First-principles data

With a hydrogen-like model (on r2SCAN+rVV10's band mass), we obtain for a H interstitial defect in La1 Te2 Tl1 in #166 an acceptor level of interstitial hydrogen above the valence-band maximum of 0.01 eV and an ionization energy of the deepest defect level, measured from the nearer band edge of 0.01 eV.

Calculations on a H interstitial defect in B2 C2 Ca1 in #140 with r2SCAN, against HSE06's band edges yield an acceptor level of interstitial hydrogen above the valence-band maximum of 1.00 eV.

With a hydrogen-like model (on r2SCAN+rVV10's band mass), we obtain for interstitial H in Ca4Bi2Se in I-42d an acceptor level of interstitial hydrogen above the valence-band maximum of 0.01 eV and an ionization energy of the deepest defect level, measured from the nearer band edge of 0.01 eV.